DFT results

AlLuO<sub>3</sub> (R3m) by DFT (PBE) -> average volume per atom 11.7 A^3/atom